First-principles data

crystal	system	functional	volume [Å³ per atom]
stannite ZnCu2SiTe4	at p = 6 GPa	MS1	24.1